Simulation summary

Task: estimate the rev-vdW-DF2 result for VRuAg$_{2}$ (P4/nmm) (remark: doubtful: it includes the strain energy of another functional's geometry).
Answer: ΔE$_{f}$ -0.05 eV/atom

Q: What does SG4 give for Ba2ZnHg3Al2Ge2 (C2)?
A: The average DOS within approximately ±0.4 eV of the Fermi level is 0.344 states/eV per atom.

Task: estimate the PET-OMat-S (machine-learned potential) result for Ag$_{2}$ZnIn (I4/mmm).
Answer: elastic constant C$_{11}$ 69.35 GPa, elastic constant C$_{12}$ 69.85 GPa, elastic constant C$_{13}$ 60.25 GPa, elastic constant C$_{33}$ 65.00 GPa and elastic constant C$_{44}$ 13.02 GPa

Q: What does DFT (r2SCAN) give for AuCoS$_{2}$ (10$\bar{1}$0) (R$\bar{3}$m) (5.7 Å film) (remark: doubtful: it includes the strain energy of another functional's geometry)?
A: The surface energy per unit area is 1.12 J/m^2.

Task: estimate the PET-MAD-S 1.6 (machine-learned potential) result for ScTiAs$_{2}$ (C2/m).
Answer: K$_{0}$ 93 GPa

Task: estimate the r2SCAN+rVV10 result for a neutral Ni vacancy in TiFeNiAl (F-43m) (32-atom cell, from the pure elements).
Answer: energy of formation 2.15 eV

Q: What does DFT (r2SCAN) give for LiGdO$_{2}$ (100) (Pnma) (11.3 Å film) (remark: doubtful: it includes the strain energy of another functional's geometry)?
A: The surface energy per unit area is 1.30 J/m^2.

Q: What does PET-MAD-S 1.6 (machine-learned potential) give for PtB (100) (I4/mmm) (9.5 Å film)?
A: The surface energy per unit area is 2.17 J/m^2.

Q: What does DFT (r2SCAN) give for the (010) surface of La6GeTe5 (C2/m) (6.7 Å film)?
A: The vacuum work function is 2.78 eV.

Q: What does hybrid DFT (HSE06) give for Rh$_{2}$Cd$_{5}$ (Pbam)?
A: The average DOS within approximately ±0.4 eV of the Fermi level is 0.310 states/eV per atom.

Task: estimate the HSE06+D3(BJ) result for a neutral Se vacancy (site 2 of 3) in TaSn$_{4}$S$_{7}$Se$_{3}$ (P3m1) (45-atom cell, from the pure elements) (remark: doubtful: it includes the strain energy of another functional's geometry).
Answer: energy of formation 1.73 eV

Task: estimate the DFT-PBEsol result for Ge incorporated on the N sublattice in Zr$_{2}$N$_{2}$Se (P6$_{3}$/mmc) (1 in 16).
Answer: substitutional energy 6.18 eV

Task: estimate the DFT (LDA) result for Cl incorporated on the S sublattice (3-fold site) in V$_{3}$Ag$_{2}$SbS$_{6}$ (P31m) (1 in 18) (remark: doubtful: it includes the strain energy of another functional's geometry).
Answer: substitutional energy 0.00 eV

Q: What does DFT (r2SCAN) give for the (11-20) surface of NaAcTe2 (R-3m) (7.1 Å film)?
A: The surface energy per unit area is 0.65 J/m^2.

Task: estimate the DFT-PBEsol result for HfCoPt$_{2}$ (100) (I4/mmm) (3.9 Å film).
Answer: average distance from each atom to its closest neighbor 2.561 Å, geometric slab thickness excluding atomic radii 2.041 Å and shortest interatomic distance d$_{min}$ 2.546 Å

Task: estimate the BEEF-vdW result for TiSn$_{3}$S$_{4}$Te$_{4}$ (C2/m).
Answer: average DOS within approximately ±0.4 eV of the Fermi level 0.384 states/eV per atom

Task: estimate the DFT-PBEsol result for W$_{2}$MoGe$_{3}$Si$_{3}$ (I4mm).
Answer: average DOS within approximately ±0.2 eV of the Fermi level 0.154 states/eV per atom, Voigt–Reuss–Hill shear modulus 170.0 GPa, polycrystalline Young's modulus (Hill) 399.7 GPa, elastic constant C$_{11}$ 390.0 GPa, elastic constant C$_{12}$ 120.7 GPa and elastic constant C$_{13}$ 97.42 GPa

Q: What does DFT-PBEsol give for a neutral O interstitial in Cu2NiSnO4 (P2/m) (32-atom cell) (remark: doubtful: the moment doesn't fit the electron count, so bands are partly filled on this k-mesh)?
A: The M$_{tot}$ per cell is 9.473 μ_B and the largest local spin magnetic moment μ$_{spin}$ is 1.511 μ_B.

Q: What does SCAN+rVV10 give for SrMgSn (Pnma) (remark: doubtful: it includes the strain energy of another functional's geometry)?
A: The ΔE$_{f}$ is -0.66 eV/atom.

Q: What does PBEsol+D3(BJ) give for Cs$_{4}$BeP$_{2}$ (R$\bar{3}$m) (remark: doubtful: it includes the strain energy of another functional's geometry)?
A: The ΔE$_{f}$ is -0.38 eV/atom.

Task: estimate the DFT (r2SCAN) result for TaZn$_{2}$Ga$_{4}$ (I4/mmm).
Answer: average DOS within approximately ±0.4 eV of the Fermi level 0.341 states/eV per atom

Task: estimate the DFT (LDA) result for KInSbH (11$\bar{2}$0) (R3m) (9.1 Å film) (remark: doubtful: it includes the strain energy of another functional's geometry).
Answer: surface energy per unit area 0.44 J/m^2

Task: estimate the hybrid DFT (HSE06) result for MgRhIn$_{2}$ (001) (Cmcm) (4.2 Å film) (remark: doubtful: it includes the strain energy of another functional's geometry).
Answer: surface energy per unit area 1.07 J/m^2

Q: What does SevenNet-0 (machine-learned potential) give for BaSrPtZn (R3m)?
A: The elastic constant C$_{44}$ is 1.21 GPa, the Poisson's ratio (Hill) is 0.410, the longitudinal sound velocity v$_{l}$ (polycrystalline) is 1.967 km s⁻¹, the aggregate shear-wave velocity V$_{S}$ is 0.768 km s⁻¹ and the Debye temperature Θ$_{D}$ from the average sound velocity is 78.07 K.